Calculated properties

solid Ga(C13H25N2)(C4H9)2 (C13H25N2 has SMILES CC(=CC(C)=NC(C)(C)C)[N-]C(C)(C)C, C4H9 has SMILES [CH2-]C(C)C) (molecular crystal, space group P21/c, 4 formula units per primitive cell, hypothetical packing copied from the Al analogue) was studied in rev-vdW-DF2 (remark: this method missed its lab check on differences between like compounds; this functional's sublimation energies depend on the pseudopotentials), where its static sublimation energy (no vibrations) equals 135.8 kJ/mol, its sublimation enthalpy at 298 K (estimated as the static energy minus 2RT) equals 130.8 kJ/mol, its energy to separate the crystal into unrelaxed molecules equals 140.3 kJ/mol and its energy change of a free molecule on relaxing from its shape in the crystal equals -4.5 kJ/mol.

an isolated Ti atom dissolved interstitially in an amorphous Si-rich SiN:H dielectric (H atomic fraction 13%) (charge 0, mean over cells) was studied in DD-PBE0 on r2SCAN geometries (remark: not checked against measurements; the glass is a bond-switching model; an electronic state is unsure; a lower path may be missing), where its barrier to migrate 10 Å from its lowest site equals 3.46 eV.

Within DFT-r2SCAN, a Ga atom (bonded to 5 O; to 4 O without the defect; 3.58 Å from the defect) at an O vacancy (charge +2; the missing O was bonded to 2 Ga and 1 Zn; nearest metals Ga at 1.9 Å, Ga at 2.2 Å, Zn at 2.5 Å, Ga at 3.4 Å and Ga at 3.5 Å) in non-crystalline Ga-Zn oxide of metal composition Ga:Zn = 2:1 (remark: not checked against measurements; a learned potential made the glass; without the cell's charged background, about 0.2 eV higher per unit of positive charge; with the core hole its sign may differ) is found to have an initial-state Ga 1s binding-energy shift (relative to its element's mean in the defect-free film) of 0.13 eV and an initial-state Ga 1s binding-energy shift (relative to the same atom without the defect) of 0.40 eV.

Within rev-vdW-DF2, the reaction AlH(CH3)2* → AlH(CH3)* + CH3* on Al-terminated RuAl(100) precovered with 3.1 (Cp) per nm² (1.61 nm² cell) (remark: this method missed its lab check on clean surfaces' barriers; no saddle, and the path may rise further) is found to have an energy of the proposed path's top above the separately adsorbed products of 0.65 eV.

Within DFT-r2SCAN, a Zn atom (with a share of the trapped electrons; neighbours O at 1.91, 2.05 and 2.31 Å; nearest metal Zn at 2.34 Å; 4.9 Å from the defect) at interstitial H (charge -1; as a hydroxyl; nearest metals Zn at 2.4 Å, Zn at 2.4 Å, Zn at 2.4 Å, Zn at 2.7 Å and Ga at 2.9 Å) in amorphous Ga-Zn oxide (Ga:Zn = 1:2) (remark: a learned potential made the glass; it may ionize in a larger cell; metals trap two of the electrons, and in HSE06 such forms are almost never as stable as charge +1; includes a lasting rearrangement of the glass) is found to have a gain of s electrons in the atom's sphere (relative to the same atom without the defect) of 0.06.

Cu diffusion by exchange with a vacancy in rhodium silicide (space group Pnma) (on Si's site, paired with a vacancy of Si, axes b < a < c) was studied in DFT-r2SCAN, where its Bader charge of Cu (in the lowest state) equals 0.11 e, its magnetic moment of Cu (in the lowest state) equals 0 μB, its relaxation volume (in the lowest state) equals -2.7 Å³, its shortest Cu-Si distance (in the lowest state) equals 2.46 Å and its shortest Cu-Rh distance (in the lowest state) equals 2.52 Å.

an interstitial H atom near the interface of a HfO₂ layer on Ge(001) (0.2 Å into the Ge from interface 1, the upper (001) face of Ge against HfO2, bonded to 1 O at charge +1, bonded to 1 O at charge -1) was studied in HISS (remark: one site in one model; one charge is only metastable; its rebonding leaves an atom further out short of a bond; the H stays a proton, with its electrons on the stack's own atoms; the same calculation in HSE06 missed its lab check), where its transition level above valence band of Ge (0/-1) equals -0.57 eV.

A surface In atom (bonded to 3 P, and to N of the adsorbate; 0.3 Å below the adsorbate-free surface's top heavy atom; one of 2 alike) beside the adsorbed product of the step N2H4 → NHNH2* + H* (N2H4 dissociates at a bond to H) on bare InP(110) (coverage 0.68 per nm²) was studied in PBEsol ΔSCF on r2SCAN+rVV10 geometries (remark: its lab check passed, but had no case like this; the product may have lower forms), where its core-level In 3d5/2 binding-energy shift (relative to the substrate's own line) equals -0.09 eV.

Within r2SCAN+rVV10 on rescaled r2SCAN geometries, Cl at a vacancy trap on the Nb sublattice of diniobium nitride (space group P3̄1m) (Cl next to 5 Nb and 4 N) (remark: not checked against measurements; the lowest interstitial has a host atom off its site, which may take a high barrier to reach; in the undisturbed crystal it would dissolve less, bind to vacancies more strongly and perhaps move faster) is found to have a binding energy of interstitial Cl to the vacancy (positive if they attract, without zero-point energy) of 3.88 eV and a binding energy of interstitial Cl to the vacancy (positive if they attract, with zero-point energy from r2SCAN) of 3.90 eV.

Within r2SCAN+rVV10, the band of the Si-O stretch of OH bonded to Si (mixed with the motion of the slab's own bonds; the higher in wavenumber of 2 such; 4 modes per cell) at the reacting site before the step O-H* + O-MoOCl3* → (O)2MoOCl2* + HCl (earlier: MoOCl4 binds at O-H and loses Cl as HCl) on amorphous SiO₂ surface with 4.1 OH groups per nm² (1.5 nm² cell) (remark: not checked against measurements; one small patch, and a learned potential made the glass) is found to have an infrared intensity (per cell, field normal to the surface) of 490 km/mol.

Va_N-C_B in h-boron nitride (at the measured lattice, charge 0) was studied in DFT-r2SCAN (remark: such values missed their lab check, which had only other elements), where its initial-state B 1s binding-energy shift from the perfect crystal (mean over 2 atoms 3.9 Å from the defect's centre) equals 0.37 eV.

Va_Ga-S_N in wurtzite gallium nitride (space group P6₃mc) (charge -2, Cs symmetry, local vibrational mode: the highest of 4, mainly a stretch of Ga-S, in a phonon gap) was studied in DFT-r2SCAN (remark: its lab check passed, but had no case like this), where its harmonic wavenumber equals 404 cm-1 and its harmonic wavenumber (³⁴S in place of ³²S at the defect's S) equals 400 cm-1.

Within r2SCAN+rVV10, EtSH adsorbed on TiN(111), with a full layer of F in the places of the next N (coverage 1.08 per nm², intact) (remark: an idealized termination) is found to have a shortest nonbonded distance from adsorbate H to surface F of 2.49 Å.

Si_Ru in an amorphous Al₂O₃ stack between Ru(0001) electrodes (in the electrode's outer plane at interface 1, at a site bonded to 1 O + 9 Ru, 10.5×10¹³ per cm²) was studied in LAK (remark: one site in one model; only its sign was checked against measurements), where its shift of the electron barrier (positive if the effective work function rises) equals -0.11 eV.

Within DD-PBE0 on HSE06 geometries, Sc on Al's site next to Ti on Al's site in wurtzite AlN (space group P63mc) (charge 0, spin 1/2, about Cs symmetry, nucleus: Al with 4 N at 1.88 to 1.91 Å, 3.02 Å from the atom with the most spin) is found to have a net spin on the atom (in its Voronoi cell) of 0.007 electrons.

Within PBEsol on HSE06 geometries, Hᵢ-Ca_Al in corundum (alumina) (charge +1, spin 1/2, about C1 symmetry, nucleus: O with 3 Al at 1.85 to 1.94 Å, 1 Ca at 2.08 Å and 1 O at 2.10 Å, 2.1 Å from the atom with the most spin) is found to have an isotropic ¹⁷O hyperfine coupling a of -58.7 MHz, an axial ¹⁷O hyperfine coupling b (A∥ = a + 2b) of -55.5 MHz, a quadrupole coupling eQVzz/h of ¹⁷O of -4.43 MHz and a net spin on the atom (in its Voronoi cell) of 0.341 electrons.

adsorbed cyclo[CH₂CHCHCH₂CHCHCHCH] on θ-phase CuAl₂(101) with Al/Cu termination was studied in r2SCAN+rVV10//rev-vdW-DF2 (remark: the same calculation in rev-vdW-DF2 missed its lab check on binding energies; the surface itself rearranges), where its harmonic free energy of adsorption at 10 Pa (200 °C) equals 0.14 eV, its harmonic free energy of adsorption at 10 Pa (300 °C) equals 0.43 eV and its harmonic free energy of adsorption at 10 Pa (400 °C) equals 0.73 eV.

Within DFT-r2SCAN, an O atom (bonded to 1 In and 2 Ga; 2.80 Å from the defect) at interstitial H (charge -1; as a hydroxyl; nearest metals Ga at 2.3 Å, Ga at 2.4 Å, In at 2.8 Å, In at 3.0 Å and In at 3.1 Å) in non-crystalline In-Ga oxide of metal composition In:Ga = 3:1 (remark: not checked against measurements; a learned potential made the glass; it may ionize in a larger cell; metals trap two of the electrons, and in HSE06 such forms are almost never as stable as charge +1; without the cell's charged background, about 0.2 eV higher per unit of positive charge; with the core hole its sign may differ) is found to have an initial-state O 1s binding-energy shift (relative to its element's mean in the defect-free film) of 0.11 eV and an initial-state O 1s binding-energy shift (relative to the same atom without the defect) of -0.24 eV.

Within PBEsol on r2SCAN geometries, an extra P atom in amorphous Ru72B28 (relaxed from the largest voids, mean over sites) (remark: not checked against measurements; a learned potential made the glass) is found to have a solution energy (against bulk P) of -0.98 eV.

Within RPBE//rev-vdW-DF2, the reaction Si2H6* → 2 SiH3* on Ni/Si-terminated NiSi(111) precovered with 1.3 iPr-amd per nm² (1.54 nm² cell, iPr-amd: N,N'-diisopropylacetamidinate) (remark: not checked against measurements; an adsorbed state may be short-lived) is found to have a reaction energy (each species adsorbed separately) of -0.79 eV.

Within DFT-r2SCAN, S_C in cubic diamond (carbon) (net spin 0 μB at charge 0 and 1 μB at charge -1) (remark: a lower electronic state was found; one charge would lose its carrier to a band; such energies were too low in their lab check) is found to have a vertical photoionization energy (electron release from charge -1) of 0.12 eV and a vertical emission energy if radiative (hole capture at charge -1) of 4.24 eV.

Within DFT-r2SCAN, an O atom (bonded to 4 In; 3.25 Å from the defect) at interstitial H (charge -1; as H on metal; nearest metals In at 1.7 Å, In at 1.8 Å, In at 2.7 Å, Zn at 3.4 Å and Zn at 3.6 Å) in non-crystalline In-Zn oxide of metal composition In:Zn = 5:1 (remark: such values missed their lab check; a learned potential made the glass; usually not the lowest form at this charge) is found to have a quadrupole coupling C_Q of ¹⁷O of -1.65 MHz and a field-gradient asymmetry η of 0.77.

An O atom (neighbours Ga at 1.89 Å (which has 4 O), In at 2.25 Å (5 O), In at 2.29 Å (5 O), In at 2.36 Å (5 O); 2.66 Å from the defect) at an O vacancy (charge +2; the missing O was bonded to 1 In, 1 Ga and 1 Zn; nearest metals In at 2.2 Å, Zn at 2.7 Å, Ga at 2.8 Å, Zn at 3.0 Å and Zn at 3.2 Å) in a-InGaZnO₄ at a low density of 5.24 g/cm³ (1 eV broadening, energy scale calibrated to ZnO's measured peak) was studied in r2SCAN with half a core hole (remark: such values missed their lab check; a learned potential made the glass), where its onset of the O K-edge absorption (where the cross-section reaches 0.25 Mb) equals 531.19 eV, its centroid of the O K-edge absorption (over 528 to 548 eV) equals 538.53 eV, its peak energy of the O K-edge absorption (1st of 3 peaks) equals 533.0 eV, its peak energy of the O K-edge absorption (2nd of 3 peaks) equals 536.0 eV and its peak energy of the O K-edge absorption (3rd of 3 peaks) equals 539.5 eV.

Within B3LYP-D4/C-PCM, the first transition state in the aqueous cleavage of the Si-N bond of SiH(OH)2-NHSiH3 (a cluster model of silicon nitride) by two HF (3 further explicit waters, etchant at 1 mol/L, its parts already together, associative path; at this point: Si-F forms) is found to have a Si-N distance (bond to the leaving group) of 1.855 Å, a magnitude of the imaginary frequency of 86 cm-1, a Si-F distance (forming bond) of 2.522 Å and an angle between the forming bond and the bond to the leaving group of 172 degrees.